Simulation summary

With PBEsol, we obtain for Sr4Al5Cd (Amm2) (remark: without LO-TO splitting) a top zone-centre optical mode of 307 cm-1.
Calculations on H4 Mg1 Na2 (I4/mmm) with HSE06 (remark: without LO-TO splitting) yield a top zone-centre optical mode of 1501 cm-1.
With MACE-MPA-0 (machine-learned potential), we obtain for Ag2 Ca1 S1 Se3 Si1 (Cm) (remark: without LO-TO splitting) a top zone-centre optical mode of 450 cm-1.
With PET-MAD-S 1.6 (machine-learned potential), we obtain for Cs4In4Po3Te (Cm) (remark: without LO-TO splitting) a top zone-centre optical mode of 152 cm-1.
Calculations on Mn2CoAuSb2 (P-4m2) with MACE-MPA-0 (machine-learned potential) (remark: without LO-TO splitting) yield a top zone-centre optical mode of 221 cm-1.
Calculations on ordered CdTe0.75S0.25 (Pm-3m) with PBEsol (remark: without LO-TO splitting) yield a top zone-centre optical mode of 148 cm-1.
With PET-OMat-S (machine-learned potential), we obtain for As2 Cr1 (P6_3/mmc) (remark: without LO-TO splitting) a top zone-centre optical mode of 360 cm-1.
With PET-MAD-S 1.6 (machine-learned potential), we obtain for Au1 Bi4 Pd3 Sr2 (P-4m2) (remark: without LO-TO splitting) a top zone-centre optical mode of 160 cm-1.